## a-SiO2 surface at a coverage of 4.1 OH/nm², band of the antisymmetric deformation of CH3 bonded to Si (4 modes per cell) at the reacting site before the step O-H* + O-SiMe2(NMe2)* → (O)2SiMe2* + HNMe2 (earlier: SiMe2(NMe2)2 binds at O-H and loses NMe2 as HNMe2), 1.5 nm² cell
r2SCAN+rVV10 results
remark: not checked against measurements; one small patch, and a learned potential made the glass
out-of-plane IR intensity per cell: 8.7 km/mol

## otherwise H-covered Si(110), band of the bend of SiH bonded to three Si (4 modes per cell) at the reacting site before the step SiH2Cl2(g) → SiHCl2* + H* (at two bonded surface atoms (bare Si and bare Si)), 1.3 nm² cell
GGA-PBEsol results
remark: not checked against measurements
out-of-plane IR intensity per cell: 1.6 km/mol

## AlN(10-10) surface with each top-layer Al capped by one NH2 and each top-layer N by one H, band of the antisymmetric Si-C stretch of CH3 bonded to Si (mixed with the rock of CH3 bonded to Si; one mode per cell) at the reacting site after the step N-H* + SiMe3(NMe2) → N-SiMe3* + HNMe2, 0.9 nm² cell
GGA-PBEsol results
remark: not checked against measurements; the product may have lower forms
out-of-plane IR intensity per cell: 0.4 km/mol

## hydroxylated α-Al2O3(0001), with 15.3 bridging OH per nm², band of the bend of OH bonded to two Al (the highest in wavenumber of 4 such; 6 modes per cell) at the reacting site before the step O-H* + O-MoF5* → (O)2MoF4* + HF (earlier: MoF6 binds at O-H and loses F as HF), 1.4 nm² cell
r2SCAN+rVV10 results
remark: not checked against measurements
out-of-plane IR intensity per cell: 69 km/mol

## amorphous Si3N4 with 4.3 F and 4.3 NH per nm², band of the N-H stretch of weakly hydrogen-bonded NH bonded to two Si (one mode per cell), 1.2 nm² cell
GGA-PBEsol results
remark: not checked against measurements; one small patch, and a learned potential made the glass
out-of-plane IR intensity per cell: 17 km/mol

## dimerized Ge(100) slab (2×1 reconstruction, one terminal H per dimer atom), band of the antisymmetric N-C stretch of CH3 bonded to N (mixed with the skeletal bend at Hf bonded to Ge and three N; rock of CH3 bonded to N; 3 modes per cell) at the reacting site after the step Ge-H* + Hf(NMe2)4 → Ge-Hf(NMe2)3* + HNMe2, 1.3 nm² cell
GGA-PBEsol results
remark: not checked against measurements; the product may have lower forms; rough, from few k-points
IIR per cell (in-plane, x + y): 98 km/mol

## hydroxylated bixbyite In2O3(111), with 3.4 bridging OH per nm², band of the skeletal bend at Si bonded to three C and O (mixed with the skeletal bend at In bonded to six O; the lower in wavenumber of 2 such; one mode per cell) at the reacting site after the step O-H* + SiMe3(NMe2) → O-SiMe3* + HNMe2, 1.8 nm² cell
r2SCAN+rVV10 results
remark: not checked against measurements; noisy force constants; the product may have lower forms; less sure, as it couples to atoms that were held
out-of-plane IR intensity per cell: 2.2 km/mol

## bare Mo(110), band of the rock of NH2 bonded to two Mo (one mode per cell) at the reacting site after the step NH3 → NH2* + H* (NH3 dissociates at a bond to H), 1.1 nm² cell
GGA-PBEsol results
remark: not checked against measurements; the product may have lower forms
out-of-plane IR intensity per cell: 0.1 km/mol

## hydroxylated m-ZrO2(-111) (4.5 μ-OH per nm²), band of the O-H stretch of OH bonded to two Zr (6 modes per cell), 1.3 nm² cell
r2SCAN+rVV10 results
remark: not checked against measurements
out-of-plane IR intensity per cell: 41 km/mol

## Si0.5Ge0.5(100)-(2×1), with one H on each dimer atom, band of the Ge-H stretch of GeH bonded to Ge and two Si (one mode per cell) at the reacting site after the step Si-H* + Hf(NMe2)4 → Si-Hf(NMe2)3* + HNMe2, 1.2 nm² cell
GGA-PBEsol results
remark: not checked against measurements; one random arrangement of the alloy; the product may have lower forms
out-of-plane IR intensity per cell: 19 km/mol

## hydroxylated monoclinic HfO2(-111) slab carrying 2.3 bridging and 2.3 terminal OH groups per square nanometer, band of the torsion of OH bonded to Hf (mixed with the motion of the slab's own bonds; one mode per cell) at the reacting site before the step O-H* + Hf(OMe)4 → O-Hf(OMe)3* + MeOH, 1.3 nm² cell
rev-vdW-DF2 results
remark: not checked against measurements; less sure, as it couples to atoms that were held
out-of-plane IR intensity per cell: 17 km/mol